First-principles data

According to r2SCAN+rVV10, the clean AlN(101̄0) surface with an adsorbed In_4 cluster (energetically best mounded or standing shape) has a minimum In–In distance within the cluster of 2.88 Å, a shortest interatomic distance to N in the surface of 2.25 Å, a net atomic charge summed over the cluster, Bader method of 0.56 e, a cluster net spin magnetic moment from Hirshfeld analysis of 0.0 Bohr magnetons and a cluster–support adhesion energy, E_adh (gas-phase cluster fixed in the adsorbed geometry as reference, positive for binding) of 5.00 eV.